Computed values

When the (100) surface plane of BaCuGa₃ in I4mm (thickness t = 6.6 Å) is calculated with GGA-PBEsol, the average DOS within approximately ±0.2 eV of the Fermi level is 0.646 states/eV per atom.
We ran optB88-vdW on the (11-20) surface plane of YPt₂Al in R-3m (thickness t = 6.5 Å) and found that its average DOS within approximately ±0.2 eV of the Fermi level is 0.478 states/eV per atom.